With an optimally tuned hybrid (PBE-based), we obtain for tetragonal CuAgBaGeS4 (space group No. 82) an optimally tuned αSR of 28.4 % and a quadratic spread of the Wannier function used to tune the functional of 2.35 Å². With an optimally tuned hybrid (PBE-based), we obtain for rutile zinc fluoride an optimally tuned αSR of 41.4 % and a quadratic spread of the Wannier function used to tune the functional of 0.58 Å². Calculations on Cd2ZnSe3 (space group Cc) with an optimally tuned hybrid (PBE-based) yield an optimally tuned αSR of 34.8 % and a quadratic spread of the Wannier function used to tune the functional of 2.88 Å². With an optimally tuned hybrid (PBE-based), we obtain for triclinic ScSiTeSe2 (space group No. 2) an optimally tuned αSR of 32.0 % and a quadratic spread of the Wannier function used to tune the functional of 3.23 Å². Calculations on triclinic Sb3AsI12Br8Cl24 (space group No. 2) with an optimally tuned hybrid (PBE-based) yield an optimally tuned αSR of 42.5 % and a quadratic spread of the Wannier function used to tune the functional of 2.10 Å². With an optimally tuned hybrid (PBE-based), we obtain for tetragonal tantalum pentoxide (space group No. 141) an optimally tuned αSR of 24.7 % and a quadratic spread of the Wannier function used to tune the functional of 1.18 Å². With an optimally tuned hybrid (PBE-based), we obtain for monoclinic SnMg2SiN4 (space group No. 7) an optimally tuned αSR of 25.0 % and a quadratic spread of the Wannier function used to tune the functional of 1.40 Å². Calculations on Cu2BeSnS4 (space group I-4) with an optimally tuned hybrid (PBE-based) yield an optimally tuned αSR of 24.7 % and a quadratic spread of the Wannier function used to tune the functional of 3.78 Å². Calculations on Mg7Ge9O24 (space group P1) with an optimally tuned hybrid (PBE-based) yield an optimally tuned αSR of 31.6 % and a quadratic spread of the Wannier function used to tune the functional of 6.18 Å². With an optimally tuned hybrid (PBE-based), we obtain for orthorhombic ordered Cd0.5Zn0.5O (space group No. 33) an optimally tuned αSR of 23.9 % and a quadratic spread of the Wannier function used to tune the functional of 1.67 Å².